* interstitial C at the asymmetric 35.4° grain boundary (1 -4 1)/(-11 -4 5) (Σ27) in bcc Mo, site ranked 1 of 67 from the most stable by a learned potential, 0.79 solute atoms per nm²: RPBE (remark: not checked against measurements; the solute changed the boundary's structure) E$_{seg}$ relative to the most stable site in bulk Mo (negative if bound) -2.27 eV